DFT results

According to RPBE, the (001) facet of PrCoGe (P4/nmm, No. 129) (remark: on (001), with the saddle 0.11 eV below the gas) has a barrier to splitting gaseous CO2 in RPBE of 0.00 eV. At the RPBE level, the (110) surface of tetragonal WSi2 (I4/mmm) (remark: on (110), C nearest to W, O to Si) shows a barrier to splitting gaseous CO2 in RPBE of 0.312 eV. At the RPBE level, the (010) facet of CuSn2As3 (Cc, No. 9) (remark: on (010), C next to As, O to As and Sn) shows a barrier to splitting gaseous CO2 in RPBE of 1.964 eV, an energy of CO2's fragments side by side in RPBE of 1.75 eV and a transition-state energy for splitting CO2 in RPBE of 1.96 eV. At the RPBE level, the (100) facet of Pd4Cu3Ge (I4/mmm, No. 139) (remark: on (100), nearest to Cu and Pd) shows a barrier to splitting gaseous CO2 in RPBE of 1.82 eV, a transition-state energy for splitting CO2 in RPBE of 1.82 eV and an energy of CO2's fragments side by side in RPBE of 1.14 eV.